r2SCAN meta-GGA gives Cl-substituted InP (F-43m, 3.12% Cl occupancy on the P site, 6.1×10²⁰ cm⁻³) (periodic array of neutral dopants, at the undoped r2SCAN+rVV10 lattice, site symmetry m) (remark: not checked against measurements; the host is distorted throughout the cell) a linear lattice strain per dopant density of 1.10 Å³ and a calculated change in the band gap from the dopants' lattice strain alone of -0.012 eV.